SiH₂N(CH₃)₂(a) → SiHN(CH₃)₂(a) + H(a) on the Si-terminated (111) face of TiSi₂, Strukturbericht C54 by r²SCAN+rVV10//rev-vdW-DF2 (remark: not checked against measurements) => reaction energy (each species adsorbed separately) 0.13 eV